Simulation summary

compound & symmetry & theory & interband ε2 at 0.5 eV & interband ε2 at 0.75 eV & interband ε2 at 1 eV & interband ε2 at 1.25 eV & interband ε2 at 1.5 eV & interband ε2 at 2 eV \\
\hline
PuOs3B2 & P6/mmm & r2SCAN & 81 & 59 & 43 & 35 & 27 & 16 \\